DFT results

crystal, space group, theory, lowest zone-center optical phonon frequency (negative if imaginary) [1/cm], "relative permittivity εr (electronic contribution, averaged over directions)", directionally averaged long-wavelength refractive index
PbAuCl3, Pm, r²SCAN, 41.90, 3.573, 1.890